Calculated properties

Sr2La2In3 (space group R-3m) / DFT-r2SCAN (remark: metallic, and in good metals electrons carry most of the heat) / bulk over shear modulus 2.76 / longitudinal sound speed 2.99 km/s / transverse sound speed 1.48 km/s / mean sound speed 1.66 km/s / Debye temperature 150 K / minimum lattice thermal conductivity 0.30 W/(m K)
Zr2Nb (space group C2/m) / DFT-r2SCAN / bulk modulus 106 GPa
3R-MoS2 (space group R3m) / r2SCAN+rVV10 / electrons per atom (filled shells, Mo 4d) 5.1 / band centre from the valence band top (filled shells, Mo 4d) -3.73 eV / electrons per atom (filled shells, S 3p) 4.3 / band centre from the valence band top (filled shells, S 3p) -3.97 eV
Cs3ZnCl5 (space group I4/mcm) / r2SCAN+rVV10 / bulk modulus 17 GPa
TiCuAgZn (space group F-43m) / DFT-r2SCAN / states at the Fermi level per eV per atom of its element (Ti 3d) 1.22 / states at the Fermi level per eV per atom of its element (Cu 3d) 0.12 / states at the Fermi level per eV per atom of its element (Ag 4d) 0.061 / states at the Fermi level per eV per atom of its element (Zn 3d) 0.009
BiSbAs2 (space group Pm) / r2SCAN+rVV10 / bulk modulus 44 GPa
Ag6Ga2Al3 (space group R-3m) / DFT-r2SCAN / mean Bader basin volume (Ag) 18.8 Å³ / mean Bader basin volume (Ga) 16.2 Å³ / mean Bader basin volume (Al) 12.9 Å³
Cs2MnI2Br4 (space group I4/mmm) / r2SCAN+U+rVV10 / energy of formation -1.3 eV per atom
YAu5 (space group F-43m) / DFT-r2SCAN / field gradient Vzz (Y) 0.00 ×10²¹ V/m²
Ti5In4Ga (space group P4/mmm) / DFT-r2SCAN / nearest neighbours (Ti–Ga) 2.77 Å / nearest neighbours (In–In) 2.94 Å / nearest neighbours (Ti–Ti) 2.94 Å
Rb4Mg3MnF12 (space group Im-3m) / r2SCAN+U shifted to the HSE06 gap / refractive index at long wavelengths 1.47 / electronic permittivity 2.16 / refractive index at 589 nm 1.48 / Abbe number 110 / onset of direct absorption at 1 per μm 8.68 eV / computed onset above band gap 2.31 eV
MgTiPd2Cu2Al2 (space group P-4m2) / DFT-r2SCAN / reflectance (450 nm) 54 % / reflectance (550 nm) 48 % / reflectance (633 nm) 48 % / reflectance (650 nm) 48 %